Calculated properties

crystal; space group; case; method; remark; result
Ca₂SrTe₃(001) surface; Immm; t_film = 13.6 Å; DFT-HSE06; -; calculated direct gap E_g,dir 2.224 eV
Au₂MnZn; -; (110)-cut slab, thickness ≈ 9 Å; DFT-r2SCAN; -; magnetic moment 1.13 μB per atom
PtS₆V₂; C2/m; two-dimensional structure, 2-layer-thick film; rVV10; -; cleavage energy 0.51 J/m2
AgAuIn₄; P4/mmm; neutral Au on the In site (Au_In), 24-atom cell, μ_i = μ_i(pure element); PET-MAD-S 1.6 (machine-learned potential); -; formation energy 0.19 eV
ScNi5; P6/mmm; Al substituting for Ni (6-fold site), 10% Al; DFT-r2SCAN; doubtful: two programs disagree under PBEsol; cell spin magnetic moment 2.08 μ_B
Pd₃Pt₂Zn₂(100) surface; C2/m; t_film = 8.7 Å; DFT-r2SCAN; -; "mean NN distance 2.614 Å; film thickness t from the outermost nuclear positions 7.880 Å; shortest interatomic distance 2.596 Å"
IrMg₃O₆; R3̄; Os replacing Ir (Os_Ir) (site 2 of 2), substituted fraction x = 1/4; vdW-DF-C09; "not the ground state; doubtful: it includes the strain energy of another functional's geometry"; substitutional energy -1.86 eV
Au₆TiZr; C2/m; -; vdW-DF-C09; -; N(E) within ~0.4 eV of E_F 0.630 states/eV per atom
AsGa₂In₂N₃(112̄0) surface; R3m; t_film = 5.3 Å; DFT-r2SCAN; -; "mean NN distance 2.005 Å; film thickness t from the outermost nuclear positions 4.674 Å; shortest interatomic distance 1.844 Å"
Br₄F₂Rb₂Ta; C2/m; Cl replacing Br (Cl_Br) (site 2 of 2), substituted fraction x = 1/16; DFT-r2SCAN; -; "a-axis lattice constant 9.530 Å; unit-cell edge length b 10.52 Å; unit-cell edge length c 7.011 Å; d_avg (doped site to nearest atom) 2.432 Å; volume change per atom -0.706 %"
MoNbS₈V₂; Imm2; Cd replacing vanadium (Cd_V), substituted fraction x = 1/4; PBEsol+DMFT; -; "maximum dynamically screened moment of a d shell in the paramagnetic state 0.679 μ_B; largest equal-time local magnetic moment of any d shell 1.873 μ_B"
Ag₂SiTe₃(010) surface; Imm2; t_film = 19.4 Å; DFT-PBEsol; -; workfunction 4.72 eV